First-principles data

We ran r²SCAN+rVV10 on CaSb2Te4 (R-3m, rhombohedral) and found that its density ρ is 5.72 g/cm3, its E_compound − E_competing phases is 39 meV atom⁻¹ and its E_coh is 3.15 eV/atom.
We ran r²SCAN+U on Mn5O8 (R-3m, rhombohedral) and found that its density ρ is 4.81 g/cm3. Measurements on Mn5O8 (monoclinic, C2/m) find a density of 4.85 g/cm³ (293 K).
When OsSeS (P2_13, cubic) is calculated with r²SCAN+rVV10, the density ρ is 10.29 g/cm3, the E_compound − E_competing phases is 19 meV atom⁻¹ and the E_coh is 5.18 eV/atom.
When ThAg3O4 (Pm-3n, cubic) is calculated with r2SCAN, the density ρ is 9.02 g/cm3, the E_compound − E_competing phases is 383 meV atom⁻¹, the E_coh is 4.52 eV/atom and the density of states at the Fermi level is 0.30 per eV per atom.
We ran optB86b-vdW on KRu11O47Br (P1, triclinic) and found that its density ρ is 3.49 g/cm3 and its E_compound − E_competing phases is 42 meV atom⁻¹.
We ran r²SCAN+rVV10 on HgTe (mercury(II) telluride) (P3_221, trigonal) and found that its density ρ is 8.84 g/cm3, its E_compound − E_competing phases is 9 meV atom⁻¹ and its E_coh is 1.78 eV/atom. As measured, HgTe (F-43m) has a cohesive energy of 1.6 eV per atom (298 K). As measured, HgTe (coloradoite, F-43m) has a density of 8.04 g/cm³.
We ran r2SCAN on TaZr2LiC2S2 (R-3m, rhombohedral) and found that its density ρ is 6.61 g/cm3, its E_coh is 6.58 eV/atom and its density of states at the Fermi level is 0.154 per eV per atom.
When Sn16Ti7SeO48 (Cmmm, orthorhombic) is calculated with HSE06, the density ρ is 6.18 g/cm3.
We ran r2SCAN on Ti5Cu2O11 (P-1, triclinic) and found that its density ρ is 3.94 g/cm3, its E_compound − E_competing phases is 66 meV atom⁻¹ and its E_coh is 6.26 eV/atom.
When AlGaNi2Si (P3m1, trigonal) is calculated with r2SCAN, the density ρ is 6.22 g/cm3, the E_compound − E_competing phases is 13 meV atom⁻¹, the E_coh is 4.58 eV/atom and the density of states at the Fermi level is 0.24 per eV per atom.
We ran r2SCAN on Ga4In3Ni3 (Im-3m, cubic) and found that its density ρ is 8.01 g/cm3, its E_compound − E_competing phases is 78 meV atom⁻¹, its E_coh is 3.47 eV/atom and its density of states at the Fermi level is 0.24 per eV per atom.
We ran r²SCAN+U on VAs2O5 (C2/c, monoclinic) and found that its density ρ is 4.06 g/cm3 and its E_compound − E_competing phases is 21 meV atom⁻¹.
We ran r2SCAN on WO3 (P21/c) and found that its density ρ is 7.25 g/cm3, its E_compound − E_competing phases is -49 meV atom⁻¹ and its E_coh is 6.44 eV/atom. Measurements on WO3 (triclinic, P-1) find a density of 7.16 g/cm³ and a cohesive energy of 6.3084 eV per atom (0 K).
We ran r²SCAN+rVV10 on Ba2SiTe2S2 (P21/m) and found that its density ρ is 4.70 g/cm3, its E_compound − E_competing phases is -33 meV atom⁻¹ and its E_coh is 4.55 eV/atom.
We ran r²SCAN+rVV10 on RbSbS2 (C2/c, monoclinic) and found that its density ρ is 3.56 g/cm3 and its E_coh is 3.30 eV/atom.
When Ni4Al4O19As4 (P1, triclinic) is calculated with r²SCAN+U, the density ρ is 4.75 g/cm3.